{"formula": "intermetallic YCoAl2(001) slab", "sg": "Cmcm", "case": "7.0 Å film", "xc": "MACE-MPA-0 (machine-learned potential)", "surface energy [J/m²]": 1.6}
{"formula": "yttrium gallium selenide YGaSe2", "sg": "R-3m", "case": "(11-20) surface, 6.0 Å film", "xc": "PBEsol", "surface energy [J/m²]": 0.8}
{"formula": "CdZn2STe2", "sg": "P3m1", "case": "(11-20) surface, 4.2 Å film", "xc": "PBEsol+D3(BJ)", "remark": "doubtful: it includes the strain energy of another functional's geometry", "surface energy [J/m²]": 0.5}
{"formula": "BaIr2As2", "sg": "I4/mmm", "case": "(101) surface, 15.4 Å film", "xc": "BEEF-vdW", "remark": "doubtful: it includes the strain energy of another functional's geometry", "surface energy [J/m²]": 0.8}